DFT results

Compound	Space group	System	Method	Remark	Result
AuFe4Zr	F-43m, #216	-1% biaxial strain in the (001) plane	EAM (force field)	-	strain energy 2.555 meV/atom; mean biaxial stress (tension positive) -3.072 GPa
Br2ClIPt	C2/m, #12	-	r2SCAN+D3(BJ)	doubtful	total (electronic + ionic) dielectric constant 13.5
Cs5CuO2Te	P4/mmm, #123	at 1 GPa	DFT-r2SCAN	-	theoretical band gap 0.97 eV
Ge2Re3Sn	P6/mmm, #191	-	DFT-r2SCAN	doubtful	DOS near EF (about ±0.2 eV) 0.768 states/eV per atom